{"compound": "MoO2F2* → MoOF2* + O* on Mo(110) with 10.7 × 10¹⁴ O atoms/cm² present beforehand", "system": "1.12 nm² of surface per periodic cell", "method": "optB88-vdW//rev-vdW-DF2", "remark": "the same calculation in rev-vdW-DF2 missed its lab check on clean surfaces' barriers; the layer has a lower arrangement that the search missed; the barrier may be far too high, as the path may not begin at the reactant's lowest pose; the layer rearranges into a higher form than its reference, and a lower one may exist; the clean surface was searched harder than the layer", "energy of the transition state less that on the clean surface, both relative to the gas [eV]": 2.31}
{"compound": "N2O* → NO* + N* on Cp-precovered Ru(0001) (1.9 Cp/nm²)", "system": "1.59 nm² of surface per periodic cell", "method": "optB88-vdW//rev-vdW-DF2", "remark": "the same calculation in rev-vdW-DF2 missed its lab check on clean surfaces' barriers; the clean surface's value is doubtful; the clean surface's cell may differ in width", "energy of the transition state less that on the clean surface, both relative to the gas [eV]": -0.20}
{"compound": "the reaction IrCl(CO)3* + Si* → Ir(CO)3* + SiCl* on Ir(111) precovered with 7.8 Si per nm²", "system": "1.03 nm² cell", "method": "r2SCAN+rVV10//rev-vdW-DF2", "remark": "the same calculation in rev-vdW-DF2 missed its lab check on clean surfaces' barriers; the barrier may be far too high, as the path may not begin at the reactant's lowest pose; only an estimate, as no saddle converged", "energy of the transition state less that on the clean surface, both relative to the gas [eV]": 1.93}
{"compound": "reaction Ni(acac)2* → Ni(acac)* + acac* on Al/Ni-terminated NiAl(110) precovered with 7.3 CH3 per nm²", "system": "1.64 nm² cell, acac: acetylacetonate", "method": "rev-vdW-DF2", "remark": "this method missed its lab check on clean surfaces' barriers; the layer rearranges into a higher form than its reference, and a lower one may exist; getting through the layer probably has a higher barrier; DFT didn't follow the whole path; it binds differently on the clean surface; the clean surface's value is doubtful", "energy of the transition state less that on the clean surface, both relative to the gas [eV]": 1.00}
{"compound": "the reaction Ti(N(CH3)2)2Cl2* → Ti(N(CH3)2)Cl2* + N(CH3)2* on Si-terminated C54-TiSi2(111) precovered with 8.8 Cl per nm²", "system": "1.36 nm² cell", "method": "r2SCAN+rVV10//rev-vdW-DF2", "remark": "the same calculation in rev-vdW-DF2 missed its lab check on clean surfaces' barriers; the surface itself rearranges; counts from the reactant's rearranged layer; the top may be too high, as its layer is in a higher form than the reactant's; the search may have missed a lower arrangement of the layer; may include a further rebuilding of the surface; DFT didn't follow the whole path; it binds differently on the clean surface", "energy of the transition state less that on the clean surface, both relative to the gas [eV]": 5.03}
{"compound": "surface reaction SiCl4_ad → SiCl3_ad + Cl_ad on Si-terminated Mo3Si(110) in the presence of 5.9 coadsorbed I per nm²", "system": "1.35 nm² of surface per periodic cell", "method": "rev-vdW-DF2", "remark": "this method missed its lab check on clean surfaces' barriers; the layer rearranges into a higher form than its reference, and a lower one may exist; DFT didn't follow the whole path; the clean surface's value is doubtful", "energy of the transition state less that on the clean surface, both relative to the gas [eV]": 2.47}
{"compound": "the reaction Rh(C2H4)2(Cp)* → Rh(C2H4)2* + (Cp)* on Rh(111) precovered with 7.6 CO per nm²", "system": "1.57 nm² cell", "method": "r2SCAN+rVV10//rev-vdW-DF2", "remark": "the same calculation in rev-vdW-DF2 missed its lab check on clean surfaces' barriers; the clean surface's value is doubtful; DFT didn't follow the whole path; the slab's lower magnetic state isn't used", "energy of the transition state less that on the clean surface, both relative to the gas [eV]": -0.80}
{"compound": "reaction Ni(CH2CHCH2)(Cp)* → Ni(CH2CCH2)(Cp)* + H* on Si-terminated NiSi2(111) precovered with 5.2 H per nm²", "system": "1.15 nm² of surface per periodic cell", "method": "optB88-vdW//rev-vdW-DF2", "remark": "the same calculation in rev-vdW-DF2 missed its lab check on clean surfaces' barriers; the saddle is mainly another motion than the bond's breaking; the clean surface's value is doubtful", "energy of the transition state less that on the clean surface, both relative to the gas [eV]": 0.47}
{"compound": "elementary step SiHCl3* → SiHCl2* + Cl* on the Si termination of tetragonal WSi2(112) at 12.9 nm⁻² O precoverage", "system": "1.24 nm² of surface per periodic cell", "method": "rev-vdW-DF2", "remark": "this method missed its lab check on clean surfaces' barriers; the surface itself rearranges; may include a further rebuilding of the surface; the barrier may be too low, as DFT didn't follow the whole path; it binds differently on the clean surface", "energy of the transition state less that on the clean surface, both relative to the gas [eV]": 0.76}
{"compound": "the reaction Co(CO)3(NO)* → Co(CO)2(NO)* + CO* on Si-terminated CoSi2(111) precovered with 5.4 CH3 per nm²", "system": "1.12 nm² cell", "method": "RPBE//rev-vdW-DF2", "remark": "the surface itself rearranges; it binds differently on the clean surface; the clean surface's value is doubtful", "energy of the transition state less that on the clean surface, both relative to the gas [eV]": 0.42}
{"compound": "surface reaction SiH2Cl2_ad → SiH2Cl_ad + Cl_ad on Si-terminated TaSi2(10-12) in the presence of 7.9 coadsorbed Br per nm²", "system": "1.53 nm² of surface per periodic cell", "method": "optB88-vdW//rev-vdW-DF2", "remark": "the same calculation in rev-vdW-DF2 missed its lab check on clean surfaces' barriers; the layer has a lower arrangement that the search missed; the surface itself rearranges; the layer rearranges into a higher form than its reference, and a lower one may exist; may include a further rebuilding of the surface; only an estimate, as no saddle converged; it binds differently on the clean surface", "energy of the transition state less that on the clean surface, both relative to the gas [eV]": 2.62}
{"compound": "the reaction SiH2I2* → SiHI2* + H* on Co/Si-terminated CoSi(100) precovered with 3.2 Me-amd per nm²", "system": "1.56 nm² cell, Me-amd: N,N'-dimethylacetamidinate", "method": "rev-vdW-DF2", "remark": "this method missed its lab check on clean surfaces' barriers; the layer has a lower arrangement that the search missed; the barrier may be too low, as DFT didn't follow the whole path; it binds differently on the clean surface; the clean surface's cell may differ in width; the clean surface's value is doubtful", "energy of the transition state less that on the clean surface, both relative to the gas [eV]": 1.81}